Relaxed structures from a DFT study of a neutral Be atom on Ga's site in clean GaSb(110)

They can include metastable forms and reference structures, such as a clean host or a free molecule. Learned potentials proposed many of the starting structures, and made any amorphous part.

A slab (BeGa53H12Sb54, net moment 1 μB), relaxed in r2SCAN+rVV10 with the first 24 atoms held:
120
Lattice="12.9505 0 0 0 12.2098 0 0 0 32.5" pbc="T T F"
H 2.158 3.586 6
H 6.475 3.586 6
H 10.792 3.586 6
H 2.158 9.691 6
H 6.475 9.691 6
H 10.792 9.691 6
H 0 0.906 6.122
H 4.317 0.906 6.122
H 8.634 0.906 6.122
H 0 7.011 6.122
H 4.317 7.011 6.122
H 8.634 7.011 6.122
Ga 0 0 7.404
Ga 4.317 0 7.404
Ga 8.634 0 7.404
Sb 2.158 4.579 7.404
Sb 6.475 4.579 7.404
Sb 10.792 4.579 7.404
Ga 0 6.105 7.404
Ga 4.317 6.105 7.404
Ga 8.634 6.105 7.404
Sb 2.158 10.684 7.404
Sb 6.475 10.684 7.404
Sb 10.792 10.684 7.404
Ga 2.159 2.966 9.507
Ga 6.475 2.966 9.507
Ga 10.792 2.966 9.508
Ga 2.159 9.071 9.508
Ga 6.475 9.071 9.509
Ga 10.792 9.071 9.508
Sb 0 1.441 9.583
Sb 4.317 1.441 9.583
Sb 8.633 1.441 9.583
Sb 0 7.546 9.583
Sb 4.317 7.546 9.584
Sb 8.634 7.546 9.583
Sb 2.159 4.488 11.679
Sb 6.475 4.488 11.679
Sb 10.792 4.486 11.682
Ga 0 6.014 11.725
Ga 4.317 6.015 11.728
Ga 8.634 6.014 11.724
Sb 2.158 10.592 11.682
Sb 6.475 10.592 11.682
Sb 10.792 10.593 11.68
Ga 0 12.119 11.725
Ga 4.317 12.118 11.724
Ga 8.634 12.119 11.725
Ga 2.159 2.969 13.849
Ga 6.475 2.969 13.849
Ga 10.792 9.073 13.85
Sb 0.001 1.44 13.868
Sb 4.317 1.44 13.866
Sb 8.633 1.44 13.868
Ga 10.792 2.968 13.854
Sb -0.001 7.544 13.867
Sb 4.317 7.544 13.873
Sb 8.634 7.544 13.867
Ga 2.158 9.072 13.853
Ga 6.476 9.072 13.853
Sb 2.159 4.494 16.011
Sb 6.475 4.494 16.01
Sb 10.792 4.488 16.02
Ga -0.001 6.021 16.024
Ga 4.317 6.023 16.034
Ga 8.635 6.021 16.024
Sb 2.159 10.595 16.017
Sb 6.475 10.595 16.017
Sb 10.792 10.596 16.014
Ga 0 12.123 16.024
Ga 4.317 12.122 16.02
Ga 8.634 12.123 16.023
Sb 0.005 1.446 18.165
Sb 4.317 1.448 18.16
Sb 8.629 1.446 18.165
Ga 2.16 2.982 18.188
Ga 6.474 2.982 18.187
Ga 10.792 2.973 18.2
Sb 0.001 7.556 18.167
Sb 4.317 7.552 18.182
Sb 8.633 7.556 18.167
Ga 2.161 9.084 18.199
Ga 6.473 9.084 18.199
Ga 10.792 9.086 18.196
Sb 2.166 4.495 20.349
Sb 6.468 4.496 20.346
Ga 0.007 6.029 20.324
Ga 8.627 6.029 20.324
Ga 0.014 12.138 20.328
Ga 4.317 12.137 20.319
Ga 8.621 12.138 20.328
Sb 10.793 4.498 20.36
Ga 4.317 6.048 20.361
Sb 2.167 10.587 20.372
Sb 6.467 10.587 20.373
Sb 10.792 10.615 20.355
Sb 0.017 1.498 22.465
Sb 4.316 1.494 22.457
Sb 8.618 1.498 22.465
Sb 0.003 7.6 22.46
Sb 8.631 7.601 22.459
Ga 10.792 3.019 22.586
Ga 2.171 3.059 22.61
Ga 6.463 3.056 22.607
Sb 4.317 7.483 22.573
Ga 2.205 9.083 22.59
Ga 6.428 9.082 22.591
Ga 10.793 9.134 22.574
Ga 0.026 5.582 24.15
Be 4.31 5.625 24.117
Ga 8.615 5.583 24.148
Ga 0.009 11.696 24.138
Ga 4.316 11.699 24.14
Ga 8.626 11.696 24.139
Sb 2.288 4.474 24.826
Sb 6.345 4.485 24.812
Sb 10.794 4.322 24.911
Sb 2.162 10.411 24.911
Sb 6.472 10.413 24.91
Sb 10.793 10.424 24.907

A slab (BeGa53H12Sb54), relaxed in r2SCAN+rVV10 with the first 24 atoms held:
120
Lattice="12.9505 0 0 0 12.2098 0 0 0 32.5" pbc="T T F"
H 2.158 3.586 6
H 6.475 3.586 6
H 10.792 3.586 6
H 2.158 9.691 6
H 6.475 9.691 6
H 10.792 9.691 6
H 0 0.906 6.122
H 4.317 0.906 6.122
H 8.634 0.906 6.122
H 0 7.011 6.122
H 4.317 7.011 6.122
H 8.634 7.011 6.122
Ga 0 0 7.404
Ga 4.317 0 7.404
Ga 8.634 0 7.404
Sb 2.158 4.579 7.404
Sb 6.475 4.579 7.404
Sb 10.792 4.579 7.404
Ga 0 6.105 7.404
Ga 4.317 6.105 7.404
Ga 8.634 6.105 7.404
Sb 2.158 10.684 7.404
Sb 6.475 10.684 7.404
Sb 10.792 10.684 7.404
Ga 2.159 2.968 9.51
Ga 6.476 2.967 9.509
Ga 10.793 2.967 9.509
Ga 2.159 9.072 9.508
Ga 6.475 9.072 9.509
Ga 10.793 9.072 9.509
Sb 0 1.442 9.583
Sb 4.317 1.442 9.583
Sb 8.634 1.441 9.582
Sb 0.001 7.546 9.583
Sb 4.317 7.546 9.583
Sb 8.634 7.546 9.583
Sb 2.159 4.486 11.685
Sb 6.476 4.487 11.681
Sb 10.792 4.487 11.681
Ga 0.002 6.014 11.726
Ga 4.318 6.015 11.726
Ga 8.635 6.015 11.726
Sb 2.159 10.594 11.679
Sb 6.476 10.593 11.681
Sb 10.793 10.592 11.681
Ga 0.001 12.121 11.727
Ga 4.318 12.121 11.727
Ga 8.635 12.12 11.725
Sb 0.001 1.441 13.869
Sb 4.319 1.441 13.869
Sb 8.635 1.438 13.868
Ga 2.161 2.971 13.862
Ga 6.479 2.971 13.855
Ga 10.794 2.971 13.855
Sb 0.002 7.546 13.867
Sb 4.318 7.546 13.867
Sb 8.635 7.546 13.868
Ga 2.161 9.076 13.852
Ga 6.477 9.076 13.855
Ga 10.795 9.076 13.855
Sb 2.162 4.489 16.028
Sb 6.478 4.493 16.017
Sb 10.795 4.493 16.017
Ga 0.007 6.02 16.023
Ga 4.319 6.021 16.024
Ga 8.638 6.025 16.028
Sb 2.162 10.599 16.013
Sb 6.475 10.595 16.019
Sb 10.8 10.595 16.019
Ga 0.006 12.131 16.03
Ga 4.321 12.13 16.03
Ga 8.638 12.123 16.027
Sb 0.015 1.455 18.168
Sb 4.312 1.455 18.168
Sb 8.639 1.454 18.16
Ga 2.166 3.014 18.24
Ga 6.476 2.982 18.201
Ga 10.805 2.982 18.2
Sb 0.013 7.543 18.17
Sb 4.314 7.543 18.171
Sb 8.639 7.565 18.168
Ga 2.165 9.085 18.192
Ga 6.47 9.084 18.203
Ga 10.812 9.084 18.203
Ga 0.054 6.003 20.321
Ga 4.285 6.002 20.322
Ga 8.644 6.033 20.321
Sb 2.167 10.611 20.344
Ga 8.644 12.129 20.311
Sb 6.476 4.502 20.36
Sb 10.807 4.503 20.36
Sb 6.468 10.613 20.358
Sb 10.816 10.613 20.357
Ga 0.019 12.172 20.356
Ga 4.32 12.173 20.356
Sb 2.166 4.414 20.472
Sb 8.646 1.5 22.43
Sb 0.157 1.591 22.438
Sb 4.184 1.591 22.439
Be 2.174 3.032 22.542
Sb 0.017 7.581 22.455
Sb 4.324 7.58 22.456
Sb 8.646 7.601 22.462
Ga 6.444 2.987 22.57
Ga 10.852 2.988 22.569
Ga 2.173 9.132 22.573
Ga 6.478 9.133 22.584
Ga 10.818 9.134 22.584
Ga 0.055 5.541 24.111
Ga 4.297 5.541 24.112
Ga 8.651 5.577 24.13
Ga 8.651 11.712 24.116
Ga 0.035 11.771 24.081
Ga 4.319 11.771 24.081
Sb 2.174 4.19 24.753
Sb 6.486 4.307 24.887
Sb 10.814 4.307 24.887
Sb 2.175 10.463 24.874
Sb 6.464 10.476 24.885
Sb 10.835 10.476 24.884

A slab (BeGa53H12Sb54), relaxed in r2SCAN+rVV10 with the first 24 atoms held:
120
Lattice="12.9505 0 0 0 12.2098 0 0 0 32.5" pbc="T T F"
H 2.158 3.586 6
H 6.475 3.586 6
H 10.792 3.586 6
H 2.158 9.691 6
H 6.475 9.691 6
H 10.792 9.691 6
H 0 0.906 6.122
H 4.317 0.906 6.122
H 8.634 0.906 6.122
H 0 7.011 6.122
H 4.317 7.011 6.122
H 8.634 7.011 6.122
Ga 0 0 7.404
Ga 4.317 0 7.404
Ga 8.634 0 7.404
Sb 2.158 4.579 7.404
Sb 6.475 4.579 7.404
Sb 10.792 4.579 7.404
Ga 0 6.105 7.404
Ga 4.317 6.105 7.404
Ga 8.634 6.105 7.404
Sb 2.158 10.684 7.404
Sb 6.475 10.684 7.404
Sb 10.792 10.684 7.404
Ga 2.159 2.969 9.509
Ga 6.476 2.969 9.51
Ga 10.793 2.968 9.509
Ga 2.16 9.071 9.508
Ga 6.475 9.071 9.508
Ga 10.793 9.072 9.508
Sb 0.001 1.442 9.583
Sb 4.317 1.443 9.582
Sb 8.633 1.442 9.582
Sb 0 7.546 9.583
Sb 4.317 7.544 9.586
Sb 8.634 7.546 9.583
Sb 2.16 4.489 11.682
Sb 6.476 4.489 11.682
Sb 10.793 4.485 11.683
Ga 0.001 6.017 11.728
Ga 4.319 6.018 11.736
Ga 8.637 6.016 11.727
Sb 2.16 10.593 11.679
Sb 6.476 10.593 11.679
Sb 10.793 10.594 11.68
Ga 0.003 12.12 11.725
Ga 4.319 12.121 11.724
Ga 8.635 12.121 11.725
Sb 0.006 1.438 13.87
Sb 4.319 1.441 13.864
Sb 8.632 1.438 13.869
Ga 2.163 2.974 13.856
Ga 6.479 2.974 13.857
Ga 10.796 2.965 13.857
Sb 0.003 7.549 13.868
Sb 4.319 7.545 13.882
Sb 8.636 7.549 13.868
Ga 2.166 9.077 13.853
Ga 6.476 9.077 13.853
Ga 10.796 9.081 13.857
Sb 2.173 4.496 16.015
Sb 6.469 4.496 16.016
Sb 10.796 4.497 16.011
Ga 0.014 6.02 16.023
Ga 8.633 6.021 16.023
Sb 2.172 10.586 16.023
Sb 6.472 10.586 16.023
Sb 10.797 10.609 16.018
Ga 0.021 12.127 16.032
Ga 4.324 12.128 16.022
Ga 8.627 12.128 16.032
Ga 4.324 6.051 16.065
Sb 0.023 1.472 18.159
Sb 4.325 1.467 18.151
Sb 8.626 1.472 18.16
Ga 2.179 3.022 18.228
Ga 6.476 3.022 18.228
Ga 10.803 2.981 18.19
Sb 0.015 7.561 18.159
Sb 8.632 7.561 18.16
Ga 2.217 9.047 18.19
Ga 6.437 9.047 18.19
Ga 10.802 9.08 18.185
Sb 4.323 7.457 18.283
Sb 10.804 4.51 20.342
Sb 2.306 4.609 20.33
Sb 6.351 4.608 20.331
Ga 0.056 6.006 20.299
Be 4.334 6.043 20.296
Ga 8.607 6.004 20.299
Sb 2.173 10.597 20.336
Sb 6.483 10.596 20.336
Sb 10.804 10.61 20.341
Ga 0.022 12.141 20.302
Ga 4.332 12.143 20.3
Ga 8.641 12.141 20.302
Sb 4.332 7.517 22.27
Sb 0.038 1.512 22.43
Sb 4.333 1.508 22.434
Sb 8.629 1.512 22.431
Sb 0.023 7.597 22.426
Sb 8.642 7.597 22.426
Ga 2.19 3.083 22.512
Ga 6.482 3.083 22.511
Ga 2.224 9.094 22.549
Ga 10.811 3.026 22.561
Ga 6.447 9.094 22.55
Ga 10.81 9.128 22.562
Ga 0.028 5.603 24.121
Ga 4.34 5.64 24.079
Ga 8.65 5.603 24.121
Ga 0.038 11.708 24.104
Ga 4.339 11.708 24.11
Ga 8.639 11.708 24.105
Sb 2.195 4.334 24.876
Sb 6.48 4.333 24.876
Sb 10.813 4.325 24.891
Sb 2.188 10.411 24.871
Sb 6.486 10.412 24.872
Sb 10.812 10.45 24.879

A slab (BeGa53H12Sb54), relaxed in r2SCAN+rVV10 with the first 24 atoms held:
120
Lattice="12.9505 0 0 0 12.2098 0 0 0 32.5" pbc="T T F"
H 2.158 3.586 6
H 6.475 3.586 6
H 10.792 3.586 6
H 2.158 9.691 6
H 6.475 9.691 6
H 10.792 9.691 6
H 0 0.906 6.122
H 4.317 0.906 6.122
H 8.634 0.906 6.122
H 0 7.011 6.122
H 4.317 7.011 6.122
H 8.634 7.011 6.122
Ga 0 0 7.404
Ga 4.317 0 7.404
Ga 8.634 0 7.404
Sb 2.158 4.579 7.404
Sb 6.475 4.579 7.404
Sb 10.792 4.579 7.404
Ga 0 6.105 7.404
Ga 4.317 6.105 7.404
Ga 8.634 6.105 7.404
Sb 2.158 10.684 7.404
Sb 6.475 10.684 7.404
Sb 10.792 10.684 7.404
Ga 2.159 2.972 9.516
Ga 6.477 2.968 9.509
Ga 10.793 2.968 9.509
Ga 2.16 9.073 9.508
Ga 6.475 9.073 9.509
Ga 10.794 9.072 9.508
Sb 0.001 1.442 9.582
Sb 4.316 1.442 9.582
Sb 8.634 1.439 9.584
Sb 0.001 7.546 9.582
Sb 4.317 7.546 9.582
Sb 8.634 7.548 9.581
Sb 2.159 4.485 11.696
Sb 6.476 4.49 11.68
Sb 10.793 4.49 11.68
Ga 0.006 6.017 11.725
Ga 4.316 6.017 11.725
Ga 8.636 6.02 11.725
Sb 2.159 10.593 11.678
Sb 6.472 10.591 11.681
Sb 10.798 10.59 11.681
Ga 0.004 12.125 11.728
Ga 4.318 12.125 11.728
Ga 8.637 12.116 11.727
Sb 0.012 1.443 13.866
Sb 4.309 1.443 13.866
Sb 8.636 1.444 13.861
Ga 2.163 2.999 13.896
Ga 6.473 2.968 13.85
Ga 10.803 2.969 13.851
Sb 0.011 7.534 13.873
Sb 4.31 7.534 13.873
Sb 8.636 7.556 13.866
Ga 2.163 9.077 13.851
Ga 6.467 9.076 13.858
Ga 10.809 9.075 13.858
Sb 6.471 4.493 16.009
Sb 10.805 4.495 16.009
Ga 0.055 5.982 16.013
Ga 4.277 5.981 16.014
Ga 8.64 6.011 16.006
Sb 2.163 10.614 16.001
Sb 6.464 10.617 16.008
Sb 10.813 10.618 16.008
Ga 8.641 12.126 16.016
Sb 2.162 4.396 16.135
Ga 0.017 12.168 16.055
Ga 4.316 12.168 16.056
Sb 8.642 1.466 18.141
Sb 0.146 1.557 18.139
Sb 4.186 1.556 18.14
Sb 0.011 7.549 18.137
Sb 4.32 7.548 18.138
Sb 8.641 7.561 18.138
Ga 6.441 2.947 18.171
Ga 10.849 2.948 18.17
Be 2.172 2.985 18.17
Ga 2.169 9.088 18.169
Ga 6.478 9.083 18.168
Ga 10.81 9.084 18.168
Sb 2.169 4.404 20.185
Ga 0.023 12.179 20.242
Ga 4.324 12.179 20.241
Sb 6.477 4.5 20.319
Sb 10.812 4.5 20.318
Ga 0.062 5.997 20.277
Ga 4.283 5.997 20.278
Ga 8.647 6.025 20.283
Sb 2.17 10.62 20.325
Sb 6.472 10.622 20.316
Sb 10.819 10.622 20.316
Ga 8.648 12.138 20.282
Sb 0.025 1.495 22.417
Sb 4.322 1.495 22.417
Sb 8.648 1.491 22.429
Sb 0.025 7.584 22.408
Sb 4.322 7.584 22.41
Sb 8.649 7.604 22.415
Ga 6.486 3.03 22.544
Ga 10.814 3.03 22.543
Ga 2.175 3.068 22.483
Ga 2.175 9.139 22.543
Ga 6.478 9.135 22.531
Ga 10.823 9.135 22.531
Ga 0.024 5.599 24.11
Ga 4.333 5.599 24.11
Ga 8.653 5.608 24.11
Ga 0.022 11.709 24.106
Ga 4.333 11.71 24.106
Ga 8.653 11.693 24.107
Sb 2.177 4.301 24.856
Sb 6.495 4.324 24.881
Sb 10.809 4.325 24.88
Sb 2.176 10.425 24.882
Sb 6.486 10.417 24.873
Sb 10.817 10.417 24.873

A slab (BeGa53H12Sb54), relaxed in r2SCAN+rVV10 with the first 24 atoms held:
120
Lattice="12.9505 0 0 0 12.2098 0 0 0 32.5" pbc="T T F"
H 2.158 3.586 6
H 6.475 3.586 6
H 10.792 3.586 6
H 2.158 9.691 6
H 6.475 9.691 6
H 10.792 9.691 6
H 0 0.906 6.122
H 4.317 0.906 6.122
H 8.634 0.906 6.122
H 0 7.011 6.122
H 4.317 7.011 6.122
H 8.634 7.011 6.122
Ga 0 0 7.404
Ga 4.317 0 7.404
Ga 8.634 0 7.404
Sb 2.158 4.579 7.404
Sb 6.475 4.579 7.404
Sb 10.792 4.579 7.404
Ga 0 6.105 7.404
Ga 4.317 6.105 7.404
Ga 8.634 6.105 7.404
Sb 2.158 10.684 7.404
Sb 6.475 10.684 7.404
Sb 10.792 10.684 7.404
Ga 2.16 3 9.54
Ga 6.469 2.966 9.507
Ga 10.802 2.966 9.507
Ga 2.161 9.073 9.507
Ga 6.465 9.074 9.512
Ga 10.806 9.073 9.511
Sb 0.011 1.444 9.578
Sb 4.306 1.444 9.578
Sb 8.634 1.446 9.577
Sb 0.008 7.535 9.588
Sb 4.309 7.535 9.588
Sb 8.634 7.556 9.58
Sb 6.467 4.492 11.673
Sb 10.802 4.493 11.673
Ga 0.053 5.979 11.715
Ga 4.272 5.979 11.715
Ga 8.637 6.008 11.708
Sb 2.16 10.61 11.665
Sb 6.46 10.614 11.672
Sb 10.81 10.614 11.671
Ga 8.638 12.12 11.714
Sb 2.159 4.389 11.794
Ga 0.015 12.164 11.752
Ga 4.311 12.164 11.752
Sb 4.182 1.55 13.837
Sb 8.638 1.459 13.84
Sb 0.142 1.55 13.837
Ga 6.437 2.941 13.825
Ga 10.844 2.942 13.825
Be 2.167 2.982 13.827
Sb 0.007 7.541 13.84
Sb 4.316 7.541 13.841
Sb 8.637 7.555 13.84
Ga 2.165 9.082 13.826
Ga 6.474 9.077 13.825
Ga 10.806 9.078 13.825
Sb 2.164 4.405 15.842
Ga 0.019 12.176 15.939
Ga 4.318 12.175 15.937
Sb 6.472 4.501 15.971
Sb 10.807 4.502 15.971
Ga 0.057 5.99 15.978
Ga 4.278 5.989 15.98
Ga 8.642 6.019 15.984
Sb 2.165 10.621 15.979
Sb 6.466 10.624 15.971
Sb 10.814 10.624 15.972
Ga 8.643 12.132 15.98
Sb 0.019 1.464 18.114
Sb 4.316 1.464 18.114
Sb 8.643 1.464 18.121
Ga 2.17 3.021 18.095
Ga 6.48 2.989 18.144
Ga 10.81 2.99 18.143
Sb 0.018 7.554 18.107
Sb 4.317 7.554 18.108
Sb 8.642 7.576 18.114
Ga 2.17 9.098 18.145
Ga 6.473 9.095 18.136
Ga 10.816 9.095 18.136
Sb 2.17 4.506 20.293
Sb 6.487 4.51 20.313
Sb 10.804 4.51 20.313
Ga 0.017 6.046 20.269
Ga 4.327 6.046 20.27
Ga 8.647 6.05 20.268
Sb 2.17 10.612 20.317
Sb 6.483 10.608 20.312
Sb 10.808 10.608 20.312
Ga 8.647 12.142 20.267
Ga 0.014 12.152 20.265
Ga 4.33 12.152 20.265
Sb 0.013 1.497 22.417
Sb 4.331 1.497 22.417
Sb 8.647 1.493 22.417
Sb 0.015 7.601 22.422
Sb 4.33 7.6 22.423
Sb 8.648 7.602 22.423
Ga 2.173 3.04 22.521
Ga 6.491 3.039 22.537
Ga 10.805 3.039 22.536
Ga 2.173 9.144 22.543
Ga 6.489 9.143 22.54
Ga 10.808 9.144 22.541
Ga 0.017 5.602 24.11
Ga 4.334 5.602 24.11
Ga 8.65 5.604 24.113
Ga 0.017 11.714 24.111
Ga 4.333 11.714 24.111
Ga 8.65 11.71 24.112
Sb 2.174 4.314 24.87
Sb 6.492 4.319 24.882
Sb 10.807 4.32 24.881
Sb 2.174 10.431 24.883
Sb 6.489 10.429 24.882
Sb 10.809 10.429 24.882
